First-principles data

At the PET-OMAD-S (machine-learned potential) level, Sn3S in Pmm2 (+2% biaxial strain in the (001) plane) shows a volume of 26.3 Å³/atom.

At the PBEsol level, Sr2SnO4 in P21/c shows a volume of 16.3 Å³/atom.

At the r2SCAN level, Ag2Al3 in P-3m1 shows a volume of 17.6 Å³/atom.

At the rev-vdW-DF2 level, Zr2WTe6 in C2/m shows a volume of 27.9 Å³/atom.

At the PET-OMAD-S (machine-learned potential) level, Pb4SnS4Te in I4mm (+0.5% uniaxial strain along [100]) shows a volume of 27.7 Å³/atom.

According to PET-OMAD-S (machine-learned potential), PtCuAsO in P4/nmm has a volume of 16.7 Å³/atom.

According to PBEsol, Ga5Al3As8 in R3m (R3m order with 25% unlike pairs) has a volume of 22.8 Å³/atom.

At the r2SCAN+SOC level, Sr2InBi5 in I4/mmm (started as Fmmm) shows a volume of 32.2 Å³/atom.